First-principles data

Crystal & Symmetry & System & Theory & Remark & Result \\
\hline
amorphous In-Zn oxide (In:Zn = 1:5) & - & O atom (bonded to 1 In and 3 Zn; 1.69 Å from the defect) at interstitial H (charge +1; as a hydroxyl; nearest metals Zn at 2.4 Å, Zn at 2.4 Å, Zn at 2.5 Å, Zn at 2.6 Å and Zn at 2.7 Å) & DFT (r2SCAN) & such values missed their lab check; a learned potential made the glass; includes a lasting rearrangement of the glass & ¹⁷O quadrupole coupling C_Q (eQV_zz/h) 0.80 MHz; ηQ 0.34 \\
prereaction complex for the ligand exchange SiH2ClCH3(g) + BH3(g) → SiH3Cl(g) + BH2CH3(g) & - & singlet & ωB97X-D3(BJ) & - & B-C internuclear distance for the bond formed in going from reactants to products 3.16 Å; Mayer bond order (MBO) of the B–C bond created during the reaction 0.00 \\
tetragonal (P42/nmc) Hf0.5Zr0.5O2 with Y on 9.38% of the cation sites and V on 9.38% of the cation sites & - & stress-free, one quasi-random Hf13Zr13Y3V3O64 cell & r2SCAN+rVV10 & - & mean Born dynamical charge of Y 4.06 e; mean Born dynamical charge of Hf 5.36 e; mean Born dynamical charge of Zr 5.43 e; mean Born dynamical charge of V 4.96 e; mean Born dynamical charge of O -2.61 e \\
corundum-type Ga2O3 & - & magnesium at an interstitial site (Mg(i)), charge +2 & hybrid DFT (HSE06) & - & shortest Mg–O distance around Mg (×6) 2.00 Å; radial force constant kr between Mg and each of its 6 nearest O neighbours 4.3 eV/Å²; shortest Mg–Ga distance around Mg (×2) 2.37 Å; radial force constant kr between Mg and each of its 2 nearest Ga neighbours 8.9 eV/Å² \\
one Hf atom filling a single Ru vacancy 4.2 Å beneath the Al/Ru-terminated (110) facet of RuAl & - & - & rev-vdW-DF2 & - & signed vertical distance of Hf above the clean slab's top atoms -4.11 Å; Hf off-centering distance 0.11 Å; r(Hf–nearest Al) 2.75 Å; r(Hf–nearest Ru) 2.78 Å; Bader net atomic charge Q(Hf) 1.12 e; largest shift in a host atom's position 0.30 Å \\
SiO2 on 4H-SiC(11-20) & - & C atom (bonded to 2 C at 1.64 to 1.65 Å and 1 Si at 1.82 Å; 0.7 Å from the defect's centre; 1.2 Å into the 4H-SiC from the interface) at a Si vacancy (charge -2; 0.7 Å into the 4H-SiC from the interface) in a stack & HSE06 ΔSCF & atoms' shifts narrowly missed their lab check; one small model of the interface; atoms move off their sites; not converged with the cell's size & C 1s core-level shift relative to the same atom in the defect-free structure -1.10 eV \\
gas-phase abstraction reaction of W(CH3)6 with NH2 to give W(CH2)(CH3)5 and NH3 & - & - & ωB97X-D3(BJ) & - & molar activation entropy from infinitely separated reactants along the doublet reaction path at 1 bar and 298 K -138.6 J/(mol K); ΔZPE‡ (doublet, relative to separated reactants) -1.1 kJ/mol \\
Si52N56H16 supercell representing Si-rich amorphous SiN:H with 13 at% H & - & reaction Si-H + HCl → Si-Cl + H2 of one molecule with one Si-H bond, at one 1.49 Å bond picked as typical, with the attacked Si bonded to 1 H, 1 N and 2 Si, and the leaving H to 1 Si & PBE0-D3(BJ) on r2SCAN+rVV10 geometries & barely checked against measurements; the glass is a bond-switching model; probably about 0.2 eV too low, to judge by coupled cluster on molecules & saddle-point energy (isolated molecule + pristine glass taken as zero) 1.32 eV; barrier height from the molecule's lowest-energy configuration adjacent to the bond 1.50 eV \\
H absorbed interstitially just under the (100) surface of W & - & 1.2 H atoms/nm², most stable site 2.15 to 4.3 Å deep & RPBE on rescaled rev-vdW-DF2 geometries & the same calculation in rev-vdW-DF2 missed its lab check on pure metals & energy referenced to hydrogen adsorbed on the surface 1.75 eV \\
amorphous indium gallium zinc oxide with an atomic ratio of In:Ga:Zn = 3:2:1 & - & H atom (neighbours Ga at 1.63 Å (which has 3 O), In at 2.02 Å (5 O); nearest O at 2.68 and 2.79 Å) at an O vacancy holding one H (charge +1; as H on metal; the missing O was bonded to 1 In, 2 Ga and 1 Zn; nearest metals Ga at 1.9 Å, In at 2.4 Å, Zn at 2.5 Å, Ga at 2.6 Å and Ga at 3.5 Å) & LAK on r2SCAN geometries & such values missed their lab check, which had only other elements; a learned potential made the glass & ²H quadrupolar coupling constant (C_Q) 0.082 MHz; ηQ 0.12 \\
water-induced splitting of the Si–N linkage of SiF3-NHSiH3 (a molecular model of silicon nitride) in aqueous media & - & 2 further explicit waters, in pure water, associative path & ωB97M-V/C-PCM//B3LYP-D4 & this method missed its lab check; ωB97M-V's Si-N barriers are far below those from measured etch rates & Gibbs free energy barrier at 25 °C (largest rise from the reactants or any preceding minimum) 47.8 kJ/mol; lg(k/s⁻¹) per bond from Eyring theory in pure H2O at 25 °C 4.4 \\
wurtzite AlN & - & phosphorus at an interstitial site (P(i)), charge +5, no free-carrier scattering, 1e20 defects/cm³, averaged over directions & r2SCAN + T-matrix and Boltzmann transport & this method missed its lab check on dopants that give free carriers; the defect's scattering is probably a little low; its structure depends on the supercell's size & lattice thermal conductivity at 300 K with a boundary scattering length of 20 nm 20.8 W/m·K; lattice thermal conductivity at 300 K with a boundary scattering length of 100 nm 37.9 W/m·K; lattice thermal conductivity at 300 K with a boundary scattering length of 1000 nm 70.1 W/m·K \\
amorphous GaZnO_x (Ga/Zn = 2/1) & - & Ga atom (neighbours O at 1.84, 1.86 and 1.87 Å; H at 1.60 Å; nearest metal Zn at 3.06 Å; 1.6 Å from the defect) at an O vacancy holding one H (charge 0; as H on metal; the missing O was bonded to 2 Ga and 1 Zn; nearest metals Ga at 1.8 Å, Ga at 2.0 Å, Zn at 2.4 Å, Ga at 3.6 Å and Ga at 3.6 Å) & LAK on r2SCAN geometries & not checked against measurements; a learned potential made the glass; it may ionize in a larger cell; the isotropic part lacks core polarization; this form is never the stable one in HSE06 & A_iso(⁶⁹Ga) 724 MHz; ⁶⁹Ga hyperfine tensor eigenvalue closest to zero 702 MHz; ⁶⁹Ga hyperfine coupling Ayy (intermediate-magnitude principal value) 702 MHz; ⁶⁹Ga hyperfine principal value (largest in magnitude) 767 MHz \\
Sc-doped polar orthorhombic HfO2 (Pca2₁) with Sc on 12.5% of cation sites and charge-compensating vacancies on 3.12% of O sites & - & (001) film at +2% biaxial strain, one quasi-random Hf28Sc4O62 cell, uniform polarization reversal with the polar and spacer layers swapping roles & r2SCAN+rVV10 & this method missed its lab check; the path passes a structure below both polar states; real films switch at far lower fields & intrinsic Ec from the steepest slope of the path (forward) 21.4 MV/cm; theoretical intrinsic coercivity from the steepest slope of the polarization-reversal path, backward 14.8 MV/cm \\
O2Zr & P21/c, no. 14 & baddeleyite structure, axes a < b < c, β = 99°, in shear on (011) along [100], other stresses relaxed & DFT (r2SCAN) & - & τ_true at shear strain γ = 1.4% 1.34 GPa; τ_true at shear strain γ = 3.5% 3.30 GPa; τ_true at shear strain γ = 7% 6.43 GPa; τ_true at shear strain γ = 10.5% 9.28 GPa; τ_true at shear strain γ = 12.2% 10.5 GPa; τ_true at shear strain γ = 14% 11.6 GPa \\
dissociation of adsorbed RhH(CO)4 to adsorbed RhH(CO)3 and CO on the Rh(111) surface with NH preadsorbed at a coverage of 6.0 nm⁻² & - & 1.01 nm² cell & optB88-vdW//rev-vdW-DF2 & the same calculation in rev-vdW-DF2 missed its lab check on clean surfaces' barriers; a bond is so stretched that an adsorbate may be little more than its pieces; the layer rearranges into a higher form than its reference, and a lower one may exist; an adsorbed state may be short-lived; it may split as it lands; no saddle, as the path falls straight to the products & maximum energy along the proposed reaction path, relative to the adsorbed reactant 0.01 eV \\
amorphous SiO2 of low density & - & reaction Si-O + H2 → Si-H + H-O of one molecule with one Si-O bond, at one 1.63 Å bond picked for a low transition state, with the attacked Si bonded to 4 O, and the leaving O to 2 Si at an angle of 125° to the bond, in the product & r2SCAN+rVV10 & the glass is a bond-switching model & Si···O separation of the attacked centre and the leaving atom 2.70 Å; distance between the attacked Si and the attacking H of the molecule 1.46 Å; distance between the molecule's attacking and transferred hydrogen atoms 2.55 Å; distance between the leaving O and the transferred H 0.97 Å \\
h-BN & - & complex formed by a carbon-on-boron substitution and a carbon-on-boron substitution (C(B)–C(B)), at the measured lattice, charge +1, spin 1/2, about C2v symmetry, nucleus: B with 3 N at 1.43 to 1.46 Å, 2.46 Å from the atom with the most spin & r2SCAN on HSE06 geometries & - & boron-11 quadrupole coupling constant (QCC) 3.61 MHz; N↑ − N↓ in the atom's Voronoi cell 0.003 electrons \\
gaseous Cr(CO)4(NMe3) & - & name: tetracarbonyl(trimethylamine)chromium & r2SCAN-D4//ωB97X-D3(BJ) & not checked against measurements; the double hybrid and the other functionals disagree & IE_v 7.41 eV \\
amorphous indium gallium zinc oxide with an atomic ratio of In:Ga:Zn = 2:3:1 & - & Ga atom (bonded to 4 O; 3.49 Å from the defect) at an O vacancy (charge 0; the missing O was bonded to 1 In and 2 Ga; nearest metals Ga at 1.7 Å, Ga at 1.8 Å, In at 2.6 Å, In at 3.2 Å and Zn at 3.5 Å) & HSE06 on r2SCAN geometries & such values missed their lab check; a learned potential made the glass & ⁷¹Ga QCC (C_Q) 28.3 MHz \\
free-standing 4-cation-layer (0001) slab of hexagonal P-3m1 La2O3 & - & indexed on a 3.9 × 3.9 × 6.1 Å cell, 2×2 cell, with 1 NH3 taken up on each face per 53 Å² cell & one-shot HSE06 on r2SCAN+rVV10 orbitals and geometries & not checked against measurements; sensitive to the arrangement of H; the k-mesh can miss a band edge & depth of the bulk conduction band minimum below the mean vacuum level of the two faces -0.21 eV \\
wurtzite GaN & P63mc & B on Ga's site next to Li on Ga's site, net spin 1 μB at charge +1 and 0 μB at charge 0, in a metastable form at charge 0 & HSE06 + one-dimensional multiphonon theory & the same atoms are lower as another defect; other routes probably dominate; such values missed their lab check badly, and real capture can be far faster & direct nonradiative multiphonon electron capture cross section at T = 300 K, initial charge state +1 3.4e-17 cm²; direct nonradiative multiphonon electron capture cross section at T = 150 K, initial charge state +1 2.9e-17 cm²; direct nonradiative multiphonon electron capture cross section at T = 450 K, initial charge state +1 4.3e-17 cm²; direct multiphonon electron capture coefficient at 300 K for the defect in charge state +1 8.9e-10 cm³/s; activation energy of the electron capture cross-section near 300 K, charge state +1 0.01 eV \\
amorphous In-Ga oxide (In:Ga = 1:2) & - & O atom (neighbours Ga at 2.03 Å (which has 5 O), In at 2.08 Å (5 O), In at 2.11 Å (6 O), Ga at 2.12 Å (6 O)), defect-free, quenched sample 2, 1 eV broadening, energy scale calibrated to ZnO's measured peak & r2SCAN with half a core hole & such values missed their lab check; a learned potential made the glass & rising-edge energy at 0.25 Mb in the O K-edge absorption spectrum 531.57 eV; centroid energy of the O K-edge absorption spectrum between 528 and 548 eV 539.32 eV; O K-edge XANES peak energy (peak 1 of 2) 535.4 eV; position of the 2nd of 2 oxygen K-edge absorption peaks 541.1 eV \\
2H-MoS2 & - & gold at an interstitial site (Au(i)) & DD-RSH-CAM & a lower state may be missing; spin-orbit coupling matters here, and is left out; less sure for a partly filled d or f shell; a charge may not be stable; this method missed its lab check & trap depth Ec − Et (+/0) 0.20 eV; trap depth Ec − Et (0/-) 0.15 eV \\